| compound | symmetry | case | theory | binding energy for single-C insertion [eV] | V(host + one C atom) − V(host) [Å3] | change in total magnetic moment of the cell on adding one C atom [μ_B] |
|---|---|---|---|---|---|---|
| Ni₁₀USi₂ | #129 | carbon interstitial | DFT (r2SCAN) | -1.10 | 7.3 | 0.00 |